Simulation summary

formula & space group & theory & result \\
\hline
Cu2GaAlO4 & P-3m1 & r2SCAN meta-GGA & mass density 5.74 g cm⁻³; energy above the lowest-energy combination of other phases 11 meV per atom; cohesion energy 5.07 eV per atom \\
ZrPd$_3$Si$_3$ & Cmcm, #63 & r2SCAN meta-GGA & calculated band gap 0.0 eV \\